Simulation summary

At the r2SCAN+rVV10 level, tetragonal CuBe2GaS4 (I-42m) shows a density of 3.56 g/cm³, an energy above competing phases of 25 meV/atom and a cohesive energy of 4.35 eV/atom.
At the DFT (r2SCAN) level, Hf3Al2N (P4132) shows a density of 10.35 g/cm³, an energy above competing phases of 59 meV/atom, a cohesive energy of 6.09 eV/atom and a states at Fermi level of 0.57 per eV per atom.
At the r2SCAN+rVV10 level, rhombohedral Bi4Te3S3 (R3m) shows a density of 7.20 g/cm³, an energy above competing phases of 14 meV/atom and a cohesive energy of 3.05 eV/atom.
According to r2SCAN+rVV10, orthorhombic Ag3PS4 (Pmn21) has a density of 4.81 g/cm³, an energy above competing phases of -16 meV/atom and a cohesive energy of 3.41 eV/atom.
At the DFT (r2SCAN) level, tetragonal NiZn4 (I4/m) shows a density of 8.28 g/cm³, an energy above competing phases of 49 meV/atom, a cohesive energy of 2.25 eV/atom and a states at Fermi level of 0.23 per eV per atom.
At the DFT (r2SCAN) level, CuIn31O32 (I4mm) shows a density of 5.91 g/cm³, an energy above competing phases of 50 meV/atom and a cohesive energy of 4.14 eV/atom.
According to DFT (PBEsol), Ti3MoIr (Cmcm) has a density of 9.52 g/cm³, an energy above competing phases of -8 meV/atom and a states at Fermi level of 1.04 per eV per atom.
According to r2SCAN+rVV10, tetragonal VZn2Ga (P4/mmm) (no spin) has a density of 7.71 g/cm³, a cohesive energy of 3.02 eV/atom and a states at Fermi level of 0.287 per eV per atom.
According to DFT (r2SCAN), tetragonal NiAgIn4 (P4/mmm) has a density of 8.02 g/cm³, an energy above competing phases of 9 meV/atom, a cohesive energy of 2.97 eV/atom and a states at Fermi level of 0.36 per eV per atom.
According to DFT (LDA), Pt5Te4 (P21/c) has a density of 13.11 g/cm³, an energy above competing phases of 20 meV/atom and a states at Fermi level of 0.36 per eV per atom.
At the r2SCAN+U level, α-CoV2O6 (C2/m) shows a density of 4.24 g/cm³ and an energy above competing phases of -4 meV/atom.
According to DFT (r2SCAN), ScZr2Ga2 (P4/mbm) has a density of 6.08 g/cm³, an energy above competing phases of 9 meV/atom, a cohesive energy of 4.84 eV/atom and a states at Fermi level of 0.80 per eV per atom.
At the r2SCAN+rVV10 level, cubic Sc2RuRh (Fm-3m) shows a density of 7.53 g/cm³, an energy above competing phases of -4 meV/atom, a cohesive energy of 6.08 eV/atom and a states at Fermi level of 0.46 per eV per atom.
At the r2SCANh level, monoclinic La24YGa7O48 (Cm) shows a density of 6.12 g/cm³ and an energy above competing phases of 15 meV/atom.
According to DFT (PBEsol), orthorhombic Ca2InN (Cmcm) has a density of 4.06 g/cm³, an energy above competing phases of -17 meV/atom and a states at Fermi level of 0.31 per eV per atom. When Ca2InN (orthorhombic) is measured, the density is 3.915 g/cm³ (single crystal, 160 K, X-ray density from lattice parameters).
According to DFT (r2SCAN), hexagonal TaPt3 (P63/mmc) has a density of 20.39 g/cm³, a cohesive energy of 6.99 eV/atom and a states at Fermi level of 0.45 per eV per atom.